Simulation summary

amorphous Si₂N₂O with one added Sn atom (total cell charge +1, mean over cells of the lowest-energy site) was studied in r²SCAN (remark: this method missed its lab check; a learned potential made the glass; the guest binds to a flaw of the glass in some cells), where its d_NN of Sn equals 2.18 Å.
an extra Sn atom in amorphous SiBCN with 8% H (charge +4, mean over cells' lowest sites) was studied in r²SCAN (remark: this method missed its lab check; the glass is a bond-switching model; the guest binds to a flaw of the glass in some cells), where its d_NN of Sn equals 2.26 Å.